Calculated properties

compound  case  method  remark  result
gaseous SOI2  name: diiodooxosulfur  binary-encounter-Bethe (BEB) theory on G0W0 levels//ωB97X-D3(BJ)  not checked against measurements  electron energy at the peak of the ionization cross section 62 eV
amorphous Ga2O3  O atom (bonded to 2 Ga; to 3 Ga without the defect; 2.49 Å from the defect) at an O vacancy (charge +2; the missing O was bonded to 2 Ga; nearest metals Ga at 2.5 Å, Ga at 2.9 Å, Ga at 3.2 Å, Ga at 3.4 Å and Ga at 3.6 Å)  HSE06 on r²SCAN geometries  such values missed their lab check; a learned potential made the glass; includes a lasting rearrangement of the glass  quadrupole coupling C_Q of ¹⁷O 5.66 MHz
θ_O = 0.5 ML on Mo(110), threefold hollow sites, (2×1)  band of the symmetric Mo-N stretch of NH2 bonded to two Mo (one mode per cell) at the reacting site after the step NH3 → NH2* + H* (NH3 dissociates at a bond to H), cell covering 1.1 square nanometres  r²SCAN+rVV10  the product may have lower forms  mean length of the stretching bonds 2.168 Å; Cartesian force constant between the bond's two atoms (along the bond) 7.3 eV/Å²
clean wz-ZnO(10$\bar{1}$0) surface  ordered monolayer of the carboxylic acid C12H25NO2 (R-COOH → RCOO* + H*, R = 11-aminoundecyl, H* on a surface anion)  optB88-vdW on rev-vdW-DF2 geometries  not checked against measurements; a small difference, which magnifies errors  reaction energy per added molecule (on going from 2.98 to 3.98 per nm², negative if favourable) -2.8 eV; reaction energy per added molecule (on going from 3.98 to 4.47 per nm², negative if favourable) -2.9 eV
reaction Ru(EtCp)(dmpd)* → Ru(cyclo[C(CH2CH3)CCHCHCH])(dmpd)* + H* on Ru(10-15) precovered with 1.2 (EtCp) per nm²  1.69 nm² cell, dmpd: 2,4-dimethylpentadienyl  harmonic transition-state theory on r²SCAN+rVV10//rev-vdW-DF2  the same calculation in rev-vdW-DF2 missed its lab check on clean surfaces' barriers; may be too fast, as any rise to the separated fragments isn't counted  log10 of the forward rate constant in s⁻¹ (200 °C) 2.0; log10 of the forward rate constant in s⁻¹ (300 °C) 3.8; log10 of the forward rate constant in s⁻¹ (400 °C) 5.1; log10 of the reaction probability per collision from the gas (300 °C, if the layer doesn't block it) 0.0
perovskite BaZrO$_3$ supercell of 8 formula units with 1 Zr replaced by Sc and another 1 by Nb  lowest-energy configuration located, stress-free, space-group symmetry C2/m, a$_{pc}$ ≤ b$_{pc}$ ≤ c$_{pc}$, clamped single domain at 0 K  LDA  the same calculation in r2SCAN+rVV10 missed its lab check  lowest principal static permittivity 52.7; middle principal static permittivity 55.9; highest principal static permittivity 64.8
α-cristobalite SiO2(101) with 4.9 single silanols per nm²  band of the symmetric Ir-C stretch of CH bonded to two C and Ir (mixed with the skeletal bend at CH bonded to two C and Ir; one mode per cell) at the reacting site after the step O-H* + Ir(EtCp)(cod) → O-Ir(cod)* + EtCpH (cod = 1,5-cyclooctadiene), 1.6 nm² cell  r²SCAN+rVV10  not checked against measurements; the product may have lower forms  infrared intensity (per cell, field normal to the surface) 1.2 km/mol
the aqueous oxidation of the Si-Si bond of SiF-Si at a corner of a ten-atom cage cut from silicon and capped with H, as on a (111) face (a cluster model of silicon) by ClO⁻  3 further explicit waters, etchant at 1 mol/L, an alternative to the lowest path found, one-step oxidation  PBE0-D3(BJ)/SMD//B3LYP-D4  this method missed its lab check; rough, as a constrained structure stands in for a saddle; only the oxidant's O transfer was searched, and its Cl transfer may be much faster  Gibbs energy barrier at 25 °C (largest rise from the reactants or any minimum reached first) 49.3 kJ/mol